Calculated properties

DFT (PBEsol) gives the (111) surface of L12 YIn3 (film 10.5 angstroms in thickness) a workfunction of 4.06 eV.